Computed values

amorphous oxide of Ga and Zn in the atomic ratio 5:1, Ga atom (bonded to 5 O; 3.11 Å from the defect) at interstitial H (charge -1; as a hydroxyl; nearest metals Ga at 2.3 Å, Zn at 2.8 Å, Ga at 3.0 Å, Ga at 3.1 Å and Ga at 3.1 Å) | HSE06 on r2SCAN geometries (remark: such values missed their lab check; a learned potential made the glass; metals trap two of the electrons, and in HSE06 such forms are almost never as stable as charge +1; the sign means little, as η is near 1) | quadrupole interaction constant C_Q of the ⁷¹Ga nucleus: 14.0 MHz